DFT results

Calculations on ordered PbSnSTe<sub>0.5</sub>Se<sub>0.5</sub> [Pm] (1/1 superlattice) with r2SCAN (remark: doubtful) yield an effective mass of electrons of 0.33 m_0.

With RPBE, we obtain for SiGeN<sub>2</sub>O [Cm] (2/2 superlattice) an effective mass of electrons of 0.46 m_0.

With LDA, we obtain for ordered Ba<sub>0.5</sub>Sr<sub>0.5</sub>Mg<sub>2</sub>Bi<sub>2</sub> [P-3m1] (1/1 superlattice) an effective mass of electrons of 0.03 m_0.

Calculations on Al<sub>3</sub>P<sub>2</sub>As [Cm] with MS2 (remark: doubtful) yield an effective mass of electrons of 0.33 m_0.

Calculations on ScInGa<sub>2</sub>O<sub>6</sub> (scandium indium gallium oxide) [R3] (2/2 superlattice) with PBEsol yield an effective mass of electrons of 0.29 m_0.

Calculations on ordered CdSe<sub>0.5</sub>Te<sub>0.5</sub> [P-4m2] with AM05 yield an effective mass of electrons of 0.05 m_0.

With PBE, we obtain for GaCuSeS [P-4] (2/2 superlattice) an effective mass of electrons of 0.06 m_0.

Calculations on MgHg<sub>2</sub>Se<sub>3</sub> (magnesium mercury selenide) [C2] with PBEsol yield an effective mass of electrons of 0.41 m_0.